According to HSE06, FeMnRb₂Br₆ [C2/m] has a calculated band gap of 3.2 eV. According to r2SCAN, Cu₂Ni₃Y [P6/mmm] has an elastic constant (C11) of 233 GPa, an elastic constant (C12) of 110 GPa, an elastic constant (C13) of 99.8 GPa, an elastic constant (C33) of 284 GPa and an elastic constant (C44) of 65.9 GPa. At the r2SCAN level, Cr₆CeS₈ [R3̄] shows a formation energy of -1.1 eV per atom. At the r2SCAN level, Pd₃EuBa₄O₁₂ [C2/m] shows a site moments (Eu) of 5.73 μB. According to r2SCAN, MgMn3Pd4 [Fmmm] has a states at the Fermi level of 0.17 per eV per atom. At the r2SCAN level, IrNi₂Ge [P4/mmm] shows a nearest neighbours (Ir–Ge) of 2.56 Å and a nearest neighbours (Ni–Ni) of 2.56 Å. At the r2SCAN level, Cs₂SO₃ [P3̄m1] shows a volume of 24 Å³ per atom. At the r²SCAN+rVV10 level, C₁₆H₁₁N₃ [P1̄] shows a formation energy of 0.1 eV per atom. At the r2SCAN level, Ru₂NbMg [Fm3̄m] shows a mean Bader charge (Mg) of 1.59 e, a mean Bader charge (Nb) of 1.16 e and a mean Bader charge (Ru) of -1.37 e. At the r2SCAN level, Mn₃Ge [Pm3̄n] shows a mean Bader charge (Mn) of 0.31 e and a mean Bader charge (Ge) of -0.94 e. At the r2SCAN level, Rh₄SiB [C2/c] shows a mean Bader charge (Rh) of -0.35 e, a mean Bader charge (Si) of 1.23 e and a mean Bader charge (B) of 0.17 e. At the r2SCAN level, IrTiGe [Pnma] shows an elastic constant (C44) of 73.4 GPa, an elastic constant (C55) of 91.0 GPa and an elastic constant (C66) of 84.0 GPa. At the r2SCAN level, BiCa₃O₃Cl₃ [Pnma] shows a mean electron effective mass of 7.80 electron masses. According to r²SCAN+U, NiTe₆O₁₃ [R3̄] has a calculated least direct gap slope with log volume of 0.29 eV, a log moment slope with log volume of 0.01 and a hydrostatic bulk modulus of 50.6 GPa. At the r2SCAN level, Ga₉Ru₅Y₂ [I4/mmm] shows an electrons per atom (filled shells, Y 4d) of 2.3, a band centre from the Fermi level (filled shells, Y 4d) of -3.08 eV, an electrons per atom (filled shells, Ru 4d) of 7.4, a band centre from the Fermi level (filled shells, Ru 4d) of -2.56 eV, an electrons per atom (filled shells, Ga 4s) of 1.0 and a band centre from the Fermi level (filled shells, Ga 4s) of -7.46 eV. According to r2SCAN, RuNi₂Ti [P4/mmm] has a mean Bader basin volume (Ti) of 8.8 Å³, a mean Bader basin volume (Ni) of 12.2 Å³ and a mean Bader basin volume (Ru) of 16.2 Å³.